## Zr₂TaNb₂Fe [C2/m, No. 12]
HSE results
remark: doubtful: it includes the strain energy of another functional's geometry
E_mix (ref. Zr₂Nb₃Fe and Zr₂Ta₃Fe, both R3̄m): 0.786 meV atom⁻¹